Relaxed structures from a DFT study of EtSH adsorbed on bare amorphous HfO2

They can include metastable forms and reference structures, such as a clean host or a free molecule. Learned potentials proposed many of the starting structures, and made any amorphous part.

A slab (C2H12Hf28O59S), relaxed in r2SCAN+rVV10 with the first 49 atoms held:
102
Lattice="11.0452 0 0 -0.3012 10.8186 0 0 0 32" pbc="T T F"
H 3.936 6.808 5
O 4.146 7.473 5.655
H 0.503 1.544 6.021
H 2.618 3.776 6.006
O 1.034 0.885 6.479
O 1.971 3.436 6.627
H 6.892 8.544 6.691
O 1.544 9.102 6.869
O 9.528 8.735 7.066
Hf 3.057 7.979 7.209
H 4.377 10.627 7.22
O 2.018 6.307 7.3
O 4.565 9.685 7.311
O 6.901 8.257 7.61
Hf -0.088 9.996 7.559
O 10.165 4.413 7.75
Hf 2.333 1.742 7.914
O 4.261 1.958 7.916
Hf 1.026 4.792 7.981
H 6.879 6.044 7.958
O 9.872 0.572 8.287
O 6.962 5.309 8.578
O 7.571 2.533 8.751
Hf 8.725 8.243 8.782
O 1.72 0.124 8.932
Hf 5.617 9.168 9.042
O 1.548 3.061 9.13
Hf 8.717 4.309 9.109
O 3.958 7.954 9.117
Hf 5.618 2.347 9.356
O 9.403 6.454 9.389
O 10.53 9.066 9.431
O 5.564 0.263 9.567
Hf 8.797 1.012 9.78
O 7.66 9.826 9.836
O 0.983 5.385 9.872
O 5.046 4.194 9.951
O 6.887 7.56 9.973
O 9.74 2.813 10.215
Hf 6.206 5.764 10.69
O 1.466 8.172 10.661
Hf 0.733 10.249 10.7
Hf -0.152 6.857 10.828
Hf 0.517 3.438 10.92
O 7.726 4.499 10.956
O 4.279 2.079 11.061
O 6.846 1.814 11.203
Hf 3.387 7.977 11.179
O 5.192 9.052 11.168
O 9.95 0.192 11.286
O 4.154 6.13 11.334
O 1 1.5 11.382
O 2.821 10.179 11.525
Hf 5.12 0.288 11.636
O 10.304 5.053 11.601
Hf 3.986 3.961 11.729
O 9.412 8.085 11.835
Hf 7.378 8.72 11.752
O 2.014 4.159 12.172
O 6.751 6.891 12.413
Hf 7.426 3.094 12.644
O 5.738 4.422 12.643
O 6.663 10.446 12.578
O 0.465 9.935 12.748
O 0.483 6.831 12.936
Hf 10.748 1.042 13.029
O -0.065 3.131 13.188
O 3.061 8.117 13.274
O 8.754 1.662 13.403
O 4.427 0.306 13.508
O 3.778 2.939 13.545
Hf 10.357 5.141 13.589
O 8.376 4.696 13.686
Hf 10.24 8.566 13.792
O 7.906 8.664 13.94
Hf 2.303 10.145 13.853
Hf 1.908 3.312 14.039
O 1.549 1.267 14.132
O 6.288 2.443 14.196
Hf 7.55 6.509 14.193
Hf 7.638 10.78 14.27
Hf 2.034 6.807 14.405
O 9.664 10.449 14.435
O 3.397 5.282 14.495
O 9.547 6.776 14.638
Hf 5.069 4.134 14.777
O 0.894 4.965 14.842
O 0.968 8.575 14.849
Hf 4.914 1.029 15.32
O 6.26 5.681 15.351
O 6.625 0.105 15.703
O 3.137 10.504 15.671
O 4.477 2.816 16.13
H 2.909 8.938 16.472
H 4.957 7.015 16.59
S 2.644 7.63 16.87
C 4.31 7.16 17.451
H 4.182 6.19 17.934
H 4.994 9.158 17.904
C 4.863 8.199 18.408
H 5.839 7.875 18.774
H 4.206 8.346 19.266

A slab (C2H12Hf28O59S), relaxed in r2SCAN+rVV10 with the first 49 atoms held:
102
Lattice="11.0452 0 0 -0.3012 10.8186 0 0 0 32" pbc="T T F"
H 3.936 6.808 5
O 4.146 7.473 5.655
H 0.503 1.544 6.021
H 2.618 3.776 6.006
O 1.034 0.885 6.479
O 1.971 3.436 6.627
H 6.892 8.544 6.691
O 1.544 9.102 6.869
O 9.528 8.735 7.066
Hf 3.057 7.979 7.209
H 4.377 10.627 7.22
O 2.018 6.307 7.3
O 4.565 9.685 7.311
O 6.901 8.257 7.61
Hf -0.088 9.996 7.559
O 10.165 4.413 7.75
Hf 2.333 1.742 7.914
O 4.261 1.958 7.916
Hf 1.026 4.792 7.981
H 6.879 6.044 7.958
O 9.872 0.572 8.287
O 6.962 5.309 8.578
O 7.571 2.533 8.751
Hf 8.725 8.243 8.782
O 1.72 0.124 8.932
Hf 5.617 9.168 9.042
O 1.548 3.061 9.13
Hf 8.717 4.309 9.109
O 3.958 7.954 9.117
Hf 5.618 2.347 9.356
O 9.403 6.454 9.389
O 10.53 9.066 9.431
O 5.564 0.263 9.567
Hf 8.797 1.012 9.78
O 7.66 9.826 9.836
O 0.983 5.385 9.872
O 5.046 4.194 9.951
O 6.887 7.56 9.973
O 9.74 2.813 10.215
Hf 6.206 5.764 10.69
O 1.466 8.172 10.661
Hf 0.733 10.249 10.7
Hf -0.152 6.857 10.828
Hf 0.517 3.438 10.92
O 7.726 4.499 10.956
O 4.279 2.079 11.061
O 6.846 1.814 11.203
Hf 3.387 7.977 11.179
O 5.192 9.052 11.168
O 9.95 0.192 11.286
O 4.154 6.13 11.334
O 1 1.501 11.382
O 2.821 10.179 11.525
Hf 5.121 0.288 11.636
O 10.304 5.053 11.602
Hf 3.986 3.961 11.728
O 9.412 8.085 11.835
Hf 7.378 8.72 11.752
O 2.014 4.159 12.172
O 6.752 6.891 12.413
Hf 7.426 3.095 12.643
O 5.738 4.421 12.643
O 6.663 10.446 12.578
O 0.465 9.935 12.747
O 0.483 6.831 12.936
Hf 10.749 1.042 13.029
O -0.065 3.131 13.188
O 3.061 8.117 13.274
O 8.754 1.662 13.403
O 4.427 0.307 13.507
O 3.778 2.939 13.545
Hf 10.357 5.142 13.589
O 8.375 4.697 13.686
Hf 10.24 8.566 13.793
O 7.906 8.664 13.94
Hf 2.303 10.145 13.852
Hf 1.908 3.313 14.039
O 1.549 1.267 14.132
O 6.289 2.442 14.196
Hf 7.55 6.509 14.194
Hf 7.638 10.78 14.27
Hf 2.034 6.808 14.407
O 9.664 10.449 14.435
O 3.396 5.282 14.496
O 9.546 6.776 14.638
Hf 5.069 4.132 14.777
O 0.894 4.965 14.842
O 0.968 8.576 14.849
Hf 4.914 1.028 15.319
O 6.26 5.68 15.351
O 6.625 0.104 15.703
O 3.138 10.502 15.67
O 4.477 2.814 16.129
H 2.918 8.938 16.464
H 4.922 6.892 16.618
S 2.641 7.635 16.873
C 4.298 7.148 17.471
H 5.101 9.14 17.704
H 4.135 6.239 18.052
C 4.919 8.25 18.309
H 5.878 7.91 18.704
H 4.281 8.526 19.149

A slab (C2H12Hf28O59S), relaxed in r2SCAN+rVV10 with the first 49 atoms held:
102
Lattice="11.0452 0 0 -0.3012 10.8186 0 0 0 32" pbc="T T F"
H 3.936 6.808 5
O 4.146 7.473 5.655
H 0.503 1.544 6.021
H 2.618 3.776 6.006
O 1.034 0.885 6.479
O 1.971 3.436 6.627
H 6.892 8.544 6.691
O 1.544 9.102 6.869
O 9.528 8.735 7.066
Hf 3.057 7.979 7.209
H 4.377 10.627 7.22
O 2.018 6.307 7.3
O 4.565 9.685 7.311
O 6.901 8.257 7.61
Hf -0.088 9.996 7.559
O 10.165 4.413 7.75
Hf 2.333 1.742 7.914
O 4.261 1.958 7.916
Hf 1.026 4.792 7.981
H 6.879 6.044 7.958
O 9.872 0.572 8.287
O 6.962 5.309 8.578
O 7.571 2.533 8.751
Hf 8.725 8.243 8.782
O 1.72 0.124 8.932
Hf 5.617 9.168 9.042
O 1.548 3.061 9.13
Hf 8.717 4.309 9.109
O 3.958 7.954 9.117
Hf 5.618 2.347 9.356
O 9.403 6.454 9.389
O 10.53 9.066 9.431
O 5.564 0.263 9.567
Hf 8.797 1.012 9.78
O 7.66 9.826 9.836
O 0.983 5.385 9.872
O 5.046 4.194 9.951
O 6.887 7.56 9.973
O 9.74 2.813 10.215
Hf 6.206 5.764 10.69
O 1.466 8.172 10.661
Hf 0.733 10.249 10.7
Hf -0.152 6.857 10.828
Hf 0.517 3.438 10.92
O 7.726 4.499 10.956
O 4.279 2.079 11.061
O 6.846 1.814 11.203
Hf 3.387 7.977 11.179
O 5.192 9.052 11.168
O 9.946 0.193 11.284
O 4.166 6.131 11.327
O 1 1.494 11.373
O 2.813 10.183 11.548
Hf 5.137 0.292 11.648
O 10.314 5.052 11.608
Hf 4.005 3.958 11.745
Hf 7.387 8.718 11.75
O 9.412 8.091 11.831
O 2.036 4.117 12.155
O 6.768 6.89 12.414
Hf 7.462 3.118 12.623
O 5.762 4.427 12.645
O 6.672 10.447 12.582
O 0.465 9.934 12.72
Hf 10.753 1.046 13.023
O 0.462 6.851 12.952
O -0.063 3.128 13.169
O 3.059 8.126 13.256
O 8.754 1.662 13.398
O 4.432 0.261 13.532
O 3.812 2.898 13.575
Hf 10.387 5.157 13.599
O 8.395 4.711 13.685
Hf 10.269 8.553 13.799
Hf 2.283 10.069 13.764
O 7.922 8.666 13.943
Hf 1.918 3.276 14.015
O 1.55 1.249 14.12
O 6.309 2.49 14.192
Hf 7.577 6.532 14.201
Hf 7.672 10.769 14.266
O 3.438 5.29 14.356
O 9.69 10.451 14.427
Hf 2.079 6.786 14.49
O 9.57 6.783 14.665
Hf 5.088 4.22 14.771
O 0.936 4.926 14.823
O 1.014 8.662 14.808
Hf 5.012 1.177 15.232
O 6.282 5.728 15.362
O 6.661 0.202 15.684
O 3.157 10.566 15.696
O 4.533 2.888 16.133
H 2.927 10.02 16.459
S 2.58 7.35 16.828
H 4.625 6.106 17.114
H 3.203 5.062 17.285
C 3.629 6.03 17.554
C 3.702 6.17 19.064
H 4.129 7.133 19.346
H 4.33 5.38 19.482
H 2.711 6.096 19.512

A slab (C2H12Hf28O59S), relaxed in r2SCAN+rVV10 with the first 49 atoms held:
102
Lattice="11.0452 0 0 -0.3012 10.8186 0 0 0 32" pbc="T T F"
H 3.936 6.808 5
O 4.146 7.473 5.655
H 0.503 1.544 6.021
H 2.618 3.776 6.006
O 1.034 0.885 6.479
O 1.971 3.436 6.627
H 6.892 8.544 6.691
O 1.544 9.102 6.869
O 9.528 8.735 7.066
Hf 3.057 7.979 7.209
H 4.377 10.627 7.22
O 2.018 6.307 7.3
O 4.565 9.685 7.311
O 6.901 8.257 7.61
Hf -0.088 9.996 7.559
O 10.165 4.413 7.75
Hf 2.333 1.742 7.914
O 4.261 1.958 7.916
Hf 1.026 4.792 7.981
H 6.879 6.044 7.958
O 9.872 0.572 8.287
O 6.962 5.309 8.578
O 7.571 2.533 8.751
Hf 8.725 8.243 8.782
O 1.72 0.124 8.932
Hf 5.617 9.168 9.042
O 1.548 3.061 9.13
Hf 8.717 4.309 9.109
O 3.958 7.954 9.117
Hf 5.618 2.347 9.356
O 9.403 6.454 9.389
O 10.53 9.066 9.431
O 5.564 0.263 9.567
Hf 8.797 1.012 9.78
O 7.66 9.826 9.836
O 0.983 5.385 9.872
O 5.046 4.194 9.951
O 6.887 7.56 9.973
O 9.74 2.813 10.215
Hf 6.206 5.764 10.69
O 1.466 8.172 10.661
Hf 0.733 10.249 10.7
Hf -0.152 6.857 10.828
Hf 0.517 3.438 10.92
O 7.726 4.499 10.956
O 4.279 2.079 11.061
O 6.846 1.814 11.203
Hf 3.387 7.977 11.179
O 5.192 9.052 11.168
O 9.948 0.194 11.283
O 4.165 6.131 11.328
O 1.001 1.495 11.374
O 2.813 10.183 11.55
Hf 5.137 0.293 11.648
O 10.313 5.052 11.607
Hf 4.002 3.958 11.742
O 9.41 8.091 11.83
Hf 7.386 8.718 11.75
O 2.033 4.124 12.158
O 6.766 6.889 12.414
Hf 7.462 3.116 12.622
O 5.76 4.425 12.643
O 6.671 10.447 12.582
O 0.465 9.936 12.72
Hf 10.754 1.047 13.023
O 0.464 6.852 12.952
O -0.062 3.129 13.172
O 3.056 8.125 13.257
O 8.756 1.663 13.397
O 4.428 0.269 13.531
O 3.807 2.907 13.572
Hf 10.387 5.159 13.599
O 8.395 4.71 13.684
Hf 10.266 8.553 13.797
Hf 2.282 10.073 13.766
O 7.919 8.666 13.943
Hf 1.916 3.282 14.02
O 1.552 1.251 14.12
O 6.307 2.477 14.186
Hf 7.574 6.529 14.201
Hf 7.67 10.771 14.265
O 3.439 5.295 14.385
O 9.688 10.452 14.425
Hf 2.083 6.793 14.5
O 9.567 6.783 14.664
Hf 5.092 4.212 14.766
O 0.934 4.934 14.826
O 1.005 8.659 14.807
Hf 5.01 1.166 15.24
O 6.28 5.72 15.358
O 6.66 0.191 15.688
O 3.155 10.562 15.699
O 4.54 2.883 16.132
H 2.972 9.944 16.424
S 2.593 7.47 16.818
H 4.072 5.559 17.016
H 5.537 7.61 17.167
C 3.819 6.403 17.659
C 5.056 7.187 18.05
H 3.323 5.992 18.54
H 5.776 6.537 18.554
H 4.798 8.005 18.724
